{"formula": "HfFeTe (331)", "sg": "F-43m", "case": "nonmagnetic calculation", "xc": "r²SCAN", "remark": "may be polar", "surface energy γ [J/m²]": 1.67}
{"formula": "Li10BaLa4Al4SiO20", "sg": "Cm", "case": "(20-1) surface", "xc": "r²SCAN", "remark": "may be polar", "surface energy γ [J/m²]": 1.23}
{"formula": "Cu2BeSiS4", "sg": "I-42m", "case": "(103) surface", "xc": "r²SCAN", "surface energy γ [J/m²]": 0.66}
{"formula": "Al₂CuPN₄ (110)", "sg": "I-4", "xc": "r2SCAN+rVV10", "surface energy γ [J/m²]": 3.00}
{"formula": "CaCoSi2", "sg": "P21/m", "case": "(101) surface, no spin", "xc": "r²SCAN", "surface energy γ [J/m²]": 1.24}
{"formula": "Zn₃Mg₉As₄Te₆ (11-22)", "sg": "P3m1", "xc": "r2SCAN+rVV10", "surface energy γ [J/m²]": 0.72}
{"formula": "KTiO(OH)3", "sg": "R-3", "case": "(0001) surface", "xc": "r²SCAN", "surface energy γ [J/m²]": 0.27}
{"formula": "BeIrTi₂ (110)", "sg": "Fm-3m", "xc": "r²SCAN", "surface energy γ [J/m²]": 1.75}
{"formula": "LiBi3O3SIF", "sg": "P21/m", "case": "(100) surface", "xc": "r2SCAN+rVV10", "remark": "perhaps lowered by a distortion", "surface energy γ [J/m²]": 0.59}
{"formula": "PtSr₂ (001)", "sg": "Pnma", "xc": "r²SCAN", "remark": "perhaps lowered by a distortion", "surface energy γ [J/m²]": 0.44}
{"formula": "La₂NS (10-17)", "sg": "R-3m", "xc": "PBEsol", "surface energy γ [J/m²]": 0.96}
{"formula": "Lu₈Ca₃SrO₁₆ (001)", "sg": "Pmc2₁", "xc": "r²SCAN", "surface energy γ [J/m²]": 1.28}
{"formula": "Sn₂Se₃ (201)", "sg": "C2/m", "xc": "r2SCAN+rVV10", "surface energy γ [J/m²]": 0.22}
{"formula": "AlNi₄Ti₂Ge (001)", "sg": "P4/mmm", "case": "nonmagnetic calculation", "xc": "r²SCAN", "surface energy γ [J/m²]": 2.08}
{"formula": "WB₃ (10-13)", "sg": "P6₃/mmc", "xc": "r²SCAN", "surface energy γ [J/m²]": 3.16}
{"formula": "WSc₆N₈ (210)", "sg": "Fm-3m", "xc": "LDA", "surface energy γ [J/m²]": 2.06}
{"formula": "TaZrN₂ (10-11)", "sg": "P6₃/mmc", "xc": "r²SCAN", "surface energy γ [J/m²]": 1.95}
{"formula": "Sn2SeS", "sg": "R3m", "case": "(11-20) surface", "xc": "r2SCAN+rVV10", "surface energy γ [J/m²]": 0.45}
{"formula": "Th2Tc3CoSi4", "sg": "Ibam", "case": "(001) surface, no spin", "xc": "r²SCAN", "surface energy γ [J/m²]": 1.62}
{"formula": "Ir6ZnGa4Al", "sg": "P4mm", "case": "(106) surface", "xc": "r²SCAN", "surface energy γ [J/m²]": 1.68}
{"formula": "CaGdPt2", "sg": "P4/mmm", "case": "(112) surface", "xc": "r²SCAN", "surface energy γ [J/m²]": 1.05}
{"formula": "BeZnCd₂Te₄ (230)", "sg": "Pc", "xc": "PBEsol", "surface energy γ [J/m²]": 0.29}
{"formula": "AuLi₅O₄ (110)", "sg": "C2/m", "xc": "r²SCAN", "surface energy γ [J/m²]": 0.57}
{"formula": "Na (201)", "sg": "P4₂/mnm", "xc": "r²SCAN", "surface energy γ [J/m²]": 0.24, "experiment": "Na (Im-3m): mean surface energy 0.28 J/m²"}